Q: What does DFT (PBEsol) give for TiSiO<sub>4</sub> in P-3m1?
A: The CBM effective mass is 1.22 m_0.